DFT results

GGA-PBEsol run on lead, (0001)-oriented film, with a thickness of about 15 Å finished: WF = 3.88 eV
GGA-PBEsol run on RuAl2, (10-10)-oriented film, around 15 Å thick, {211} surface in the parent cubic setting, substitutional Si on the outermost Al sites finished: WF = 4.73 eV
r²SCAN run on 1T-TiSe2 (space group P-3m1), sheet, 3 layers finished: WF = 5.50 eV
GGA-PBEsol run on TaMn2 (space group P63/mmc), (10-10) surface, 12.3 Å film (remark: doubtful) finished: WF = 4.37 eV
GGA-PBE run on (100)-oriented Zr3Ti2N5 surface (space group C2/m), 14.2 Å thick layer finished: WF = 2.81 eV
WC run on NiH (space group Fm-3m), (001) surface, 7.4 Å film finished: WF = 4.94 eV
LDA run on (100)-oriented C54 titanium digermanide surface, 3.7 Å thick layer finished: WF = 4.27 eV
GGA-PBE run on (11-20)-oriented CoNiCu surface (space group P3m1), 3.8 Å thick layer finished: WF = 4.41 eV
GGA-PBEsol run on (001)-oriented rock-salt indium nitride surface (space group Fm-3m), 16.3 Å thick layer finished: WF = 4.32 eV
r2SCAN+rVV10 run on (010)-oriented nickel diantimonide surface (space group Pnnm), 9.4 Å thick layer finished: WF = 4.73 eV
LDA run on TiS2 (space group P-3m1), sheet, 1 layer finished: WF = 5.99 eV
RPBE run on zirconium carbide, (001)-oriented film, ~9 Å thick, outermost Zr replaced by Nb finished: WF = 3.62 eV